Calculated properties

[TASK] substitutional titanium on the silicon site in the vicinity of the polar-face 4H-SiC/SiO2 interface, 1.3 Å into the amorphous SiO2 from interface 2, the C face, (000-1), of 4H-SiC against SiO2, at a site bonded to 1 C + 3 O (remark: one site in one model; one charge is only metastable; the same calculation in HSE06 missed its lab check): (0/-1) charge transition level above the VBM of 4H-SiC = 3.33 eV